## Co2 Hf1 Sc3 [Fmm2, no. 42]
r²SCAN results
energy of formation: -0.16 eV per atom